Calculated properties

crystal; space group; case; theory; remark; result
hydroxylated α-Al₂O₃(0001) with 15.3 bridging OH/nm²; -; "reaction O-MoF5* + H2O → O-MoF4(OH)* + HF (co-reactant's ligand exchange; following O-H* + MoF6 → O-MoF5* + HF; the grafted Mo is bonded to one O of the surface), 1.37 nm² surface cell"; ωB97M-V//r²SCAN+rVV10; "r2SCAN+rVV10 missed its lab check on barriers; the saddle may be that of another motion"; "activation energy with respect to the adsorbed reactant 0.77 eV; transition-state energy relative to the separated reactants 0.11 eV; backward barrier from the adsorbed products 0.61 eV"
bare Co(0001) slab; -; "reaction [C5H7O2]* + CoCp2 → C5H5* + [C5H7O2]Co(C5H5)* (CoCp2 = bis(cyclopentadienyl)cobalt) at a full inhibitor layer of acetylacetone (enol) (bound by Hacac → C5H7O2* + ½ H2; 2.7 per nm²), 1.47 nm² surface unit cell, gas-phase pressure of 10 Pa"; transition-state theory on optB88-vdW//r²SCAN+rVV10; "not checked against measurements; a structure isn't fully relaxed; from a constrained structure, not a true saddle; with estimated vibrations"; log10(k/s⁻¹) from the adsorbed state at 250 °C -22.7
the gas-phase reaction HfEt4 + H2S → HfEt3(SH) + C2H6; -; -; transition-state theory on ωB97M-V//PBE0-D3(BJ); "not checked against measurements; the barrier from the reactants' complex may be much higher"; "log10 of the reaction frequency per molecule (s⁻¹) in 100 Pa of co-reactant at 200 °C 0.0; log10 of the reaction frequency per molecule (s⁻¹) in 100 Pa of co-reactant at 300 °C 0.3; log10 of the reaction frequency per molecule (s⁻¹) in 100 Pa of co-reactant at 400 °C 0.5"
freestanding (101)-oriented tetragonal HfO₂ (P42/nmc) thin film with a thickness of 5 cation layers; -; indices w.r.t. 3.6×3.6×5.2 Å cell, 1×2 in-plane repeat, clean; r²SCAN+rVV10; "not checked against measurements; it may have no barrier to the lower form; only metastable"; "average metal–oxygen bond distance for surface O bonded to 2 cations 2.04 Å; mean net Bader charge of surface O coordinated to 2 metal atoms -1.28 e; average metal–oxygen bond distance for surface O bonded to 3 cations 2.19 Å; mean net Bader charge of surface O coordinated to 3 metal atoms -1.34 e; average metal–oxygen bond distance for surface O bonded to 4 cations 2.20 Å; mean net Bader charge of surface O coordinated to 4 metal atoms -1.34 e"
monoclinic β-Ga₂O₃ (C2/m) with 1.67% of the Ga atoms replaced by Sb (6.3×10²⁰ cm⁻³); -; periodic array of neutral dopants, site beside 6 O, at the undoped r2SCAN lattice, site symmetry m; DFT-r2SCAN; "not checked against measurements; another form is close in energy, and other methods may prefer it"; "mean Sb nearest-neighbour bond length 2.222 Å; smallest interatomic separation between Sb and its nearest neighbors (NN) 2.170 Å; maximum nearest-neighbor (NN) distance d_max of Sb 2.297 Å; Sb offset from the regular lattice position 0.13 Å; average nearest-neighbor distance of the replaced atom in the undoped crystal 1.998 Å; average relative change in lattice parameter for an unconstrained cell 0.308 %"
W_3 cluster on an h-BN monolayer; -; lowest-energy structure lying parallel to the surface; r²SCAN+rVV10; -; "r_min(W-W) within the cluster 2.28 Å; min. distance to a surface nitrogen atom 2.22 Å; net atomic charge summed over the cluster, Bader method 0.75 e; cluster net spin magnetic moment from Hirshfeld analysis 1.9 μB; cluster–support adhesion energy, E_adh (gas-phase cluster fixed in the adsorbed geometry as reference, positive for binding) 1.98 eV"
reaction Rh(acac)3* → Rh(CH3C(O)CHC(CH2)O)(acac)2* + H* on Rh(111) precovered with 5.1 O per nm²; -; 1.57 nm² cell, acac: acetylacetonate; RPBE//rev-vdW-DF2; any barrier to entering the layer is left out; energy of the activated complex relative to the reactant in the gas phase 3.35 eV
beta-gallium oxide; #12; carbon on the oxygen site neighboring the hydrogen interstitial, charge -1, at a 3-fold site of O, Cs symmetry, local vibrational mode: the 2nd highest of 4, a bend or wag of H across its bond to C; HSE06 at r²SCAN's lattice; -; harmonic wavenumber ν̃ 945 cm-1
gaseous RuBr(CO)3; -; name: bromotricarbonylruthenium; ωB97X-D3(BJ); -; "vibrational zero-point energy 0.706 eV; ω_min (harmonic) 47 cm-1; harmonic wavenumber of the highest-frequency mode 2255 cm-1"
α-molybdenum disilicide; #139; J ∥ [1-11] on (110), single crystal, Fuchs-Sondheimer-type diffuse surfaces with p = 0; r²SCAN + a Boltzmann size-effect model; "not checked against measurements; its bulk resistivity comes from a calculation that missed its lab check"; "electrical resistivity as a 5 nm thin film at 295 K 38.3 μΩ-cm; electrical resistivity as a 10 nm thin film at 295 K 27.5 μΩ-cm; electrical resistivity as a 20 nm thin film at 295 K 21.1 μΩ-cm"
indium gallium zinc oxide; #160; fluorine on the oxygen site, ordered structure, O site coordinated by 1 Ga and 3 Zn, +1 charge state, electron-phonon scattering neglected, defect concentration 1×10²⁰ cm⁻³; PBEsol (partly with r²SCAN force constants) + T-matrix and Boltzmann transport; "the same calculation in r2SCAN missed its lab check on dopants that give free carriers; the defect's scattering is probably a little low; the real, disordered material conducts heat much less well"; "lattice thermal conductivity perpendicular to the c axis at 300 K 22.2 W m⁻¹ K⁻¹; lattice contribution to the thermal conductivity in the c direction at 300 K 16.2 W m⁻¹ K⁻¹"
gaseous AlCl2(Me-amd)⁺; -; doublet, cation of: dichloro(N,N'-dimethylacetamidinato)aluminium; ωB97X-D3(BJ); -; vibrational zero-point energy 3.660 eV